Computed values

r²SCAN run on a-InGaZnO4, Ga atom (bonded to 5 O; to 4 O without the defect; 3.90 Å from the defect) at interstitial H (charge -1; as H on metal; nearest metals Ga at 1.7 Å, Zn at 1.8 Å, Ga at 2.9 Å, Zn at 2.9 Å and Ga at 3.2 Å) (remark: not checked against measurements; a learned potential made the glass; usually not the lowest form at this charge; without the cell's charged background, about 0.2 eV higher per unit of positive charge; with the core hole its sign may differ) finished: initial-state Ga 1s core-level binding energy shift relative to the Ga average in the defect-free film = -0.01 eV, Ga 1s BE shift (initial state only, same atom, defective minus pristine) = -0.11 eV
r²SCAN run on a-Ga2O3, Ga atom (neighbours O at 1.89, 1.94, 1.95 and 2.05 Å; H at 1.62 Å; nearest metal Ga at 2.73 Å; 1.62 Å from the defect) at interstitial H (charge -1; as H on metal; nearest metals Ga at 1.6 Å, Ga at 2.0 Å, Ga at 2.7 Å, Ga at 2.8 Å and Ga at 3.2 Å) (remark: not checked against measurements; a learned potential made the glass; usually not the lowest form at this charge; without the cell's charged background, about 0.2 eV higher per unit of positive charge; with the core hole its sign may differ) finished: initial-state Ga 1s core-level binding energy shift relative to the Ga average in the defect-free film = 0.01 eV, Ga 1s BE shift (initial state only, same atom, defective minus pristine) = 0.10 eV
r²SCAN run on amorphous In-Ga-Zn oxide (In:Ga:Zn = 1:4:1), Ga atom (bonded to 5 O; 3.67 Å from the defect) at an O vacancy (charge 0; the missing O was bonded to 1 In and 2 Ga; nearest metals Ga at 1.3 Å, Ga at 1.7 Å, In at 2.5 Å, Ga at 3.1 Å and Ga at 3.4 Å) (remark: not checked against measurements; a learned potential made the glass; with the core hole its sign may differ) finished: initial-state Ga 1s core-level binding energy shift relative to the Ga average in the defect-free film = -0.47 eV, Ga 1s BE shift (initial state only, same atom, defective minus pristine) = -0.05 eV
r²SCAN run on non-crystalline In-Ga oxide of metal composition In:Ga = 1:1, Ga atom (bonded to 4 O; 1.85 Å from the defect) at an O vacancy (charge +2; the missing O was bonded to 1 In and 2 Ga; nearest metals Ga at 1.8 Å, In at 2.3 Å, Ga at 2.7 Å, Ga at 2.8 Å and In at 3.2 Å) (remark: not checked against measurements; a learned potential made the glass; includes a lasting rearrangement of the glass; without the cell's charged background, about 0.2 eV higher per unit of positive charge; with the core hole its sign may differ) finished: initial-state Ga 1s core-level binding energy shift relative to the Ga average in the defect-free film = -0.30 eV, Ga 1s BE shift (initial state only, same atom, defective minus pristine) = -0.03 eV